{"compound": "Sc2NiAl8", "space_group": "P4/mmm", "system": "Lu_Sc center, 1 out of 8", "method": "r²SCAN", "a-axis length [Å]": 4.118, "c [Å]": 10.71, "average nearest-neighbor distance at the 12-coordinate dopant site [Å]": 2.914, "relative change in volume per atom [%]": 0.519}
{"compound": "rhombohedral Sb", "space_group": "R-3m", "system": "Nb substituting for Sb, 1 in 54", "method": "r²SCAN", "a-axis length [Å]": 4.338, "c [Å]": 11.40, "average nearest-neighbor distance at the 6-coordinate dopant site [Å]": 2.891, "relative change in volume per atom [%]": -1.775}
{"compound": "LiMnAsO5", "space_group": "P-1", "method": "r²SCAN", "a-axis length [Å]": 5.138, "lattice constant b [Å]": 5.369, "c [Å]": 6.852}
{"compound": "Y6SbP2S3", "space_group": "P-1", "system": "C_S center (site 2 of 2), 1 out of 9", "method": "r²SCAN", "a-axis length [Å]": 4.024, "lattice constant b [Å]": 8.039, "c [Å]": 8.980, "average nearest-neighbor distance at the 6-coordinate dopant site [Å]": 2.615, "relative change in volume per atom [%]": -0.996}
{"compound": "SiP", "system": "As_Si center in a sheet, 1 out of 32", "method": "r²SCAN", "a-axis length [Å]": 3.525, "thickness excluding van der Waals radii [Å]": 4.376, "average nearest-neighbor distance at the 4-coordinate dopant site [Å]": 2.375, "change in the in-plane area per atom [%]": 0.292}
{"compound": "FeCo7Ni2", "space_group": "P3m1", "system": "Zn substituting for Co (site 3 of 7), 14.3% Zn", "method": "GGA-PBEsol", "a-axis length [Å]": 2.477, "c [Å]": 20.14, "average nearest-neighbor distance at the 12-coordinate dopant site [Å]": 2.522, "relative change in volume per atom [%]": 2.614}
{"compound": "HfBr2I2", "space_group": "P2/c", "method": "r²SCAN+D3(BJ)", "a-axis length [Å]": 7.097, "lattice constant b [Å]": 7.924, "c [Å]": 6.995}
{"compound": "TaNb2Mo3", "space_group": "Cmmm", "method": "r²SCAN", "a-axis length [Å]": 3.216, "lattice constant b [Å]": 4.636, "c [Å]": 13.42, "theoretical density [g/cm3]": 10.87, "mean nearest-neighbour (NN) spacing [Å]": 2.752, "smallest interatomic separation [Å]": 2.748}